Simulation summary

At the DFT (LDA) level, Co<sub>2</sub>Sr<sub>3</sub>O<sub>5</sub>Br<sub>2</sub> (space group I4/mmm, No. 139) shows a magnetization M of 0.25 μ_B/atom.
Experiment gives unstrained MnSi (P213) a saturation moment per atom of 0.2 μB (below Curie temperature). According to DFT (LDA), MnSi (space group P2<sub>1</sub>3, No. 198) (at the lattice parameters of MnGe) has a magnetization M of 1.01 μ_B/atom.
According to revPBE, L11 CuNi (space group R-3m, No. 166) has a magnetization M of 0.10 μ_B/atom.
According to PBE+D3(BJ), ordered VS<sub>0.5</sub>Se<sub>1.5</sub> (space group P3m1, No. 156) has a magnetization M of 0.28 μ_B/atom.
According to DFT-PBEsol, Ti5Co11 (space group P4mm) (+1.6% biaxial strain in the (100) plane, other dimensions held) has a magnetization M of 0.45 μ_B/atom.
According to DFT-PBE, Cu<sub>2</sub>SrB<sub>2</sub>O<sub>6</sub> (space group I4/mcm, No. 140) ((100)-plane biaxial strain: +3%, cell clamped out of plane) (remark: not the ground state; doubtful) has a magnetization M of 0.00 μ_B/atom.
At the DFT-PBE level, Mn<sub>2</sub>MgSe<sub>3</sub> (space group Cmcm, No. 63) (biaxially strained by +3% in the (001) plane) shows a magnetization M of 0.00 μ_B/atom.
According to DFT (LDA), ZnFeAsCl (space group Cm, No. 8) (biaxially strained by -2.4% in the (001) plane) has a magnetization M of 0.00 μ_B/atom.
At the DFT-PBEsol level, Sr2GeMnO6 (space group P-3m1) (at 3 GPa) (remark: not the ground state) shows a magnetization M of 0.30 μ_B/atom.
At the WC level, CuNi<sub>2</sub>Co (space group P-6m2, No. 187) shows a magnetization M of 0.69 μ_B/atom.
At the HSE03 level, a sheet of MnTe (at the lattice parameters of CuTe) shows a magnetization M of 1.98 μ_B/atom.
According to DFT-PBE, GaZnFe<sub>6</sub> (space group P2/m, No. 10) has a magnetization M of 1.73 μ_B/atom.
At the r2SCAN+rVV10 level, MnS (space group Cmc21) (+1% uniaxial strain along [001]) shows a magnetization M of 0.00 μ_B/atom.
According to DFT-PBEsol, Ni<sub>9</sub>PtFe<sub>2</sub> (space group P4/mmm, No. 123) has a magnetization M of 0.95 μ_B/atom.
At the RPBE level, NiPtRu<sub>2</sub> (space group P4/mmm, No. 123) (at the lattice parameters of Fe<sub>2</sub>PtNi) shows a magnetization M of 0.00 μ_B/atom.
According to DFT-r2SCAN, Ni<sub>2</sub>PdPt (space group R3m, No. 160) has a magnetization M of 0.52 μ_B/atom.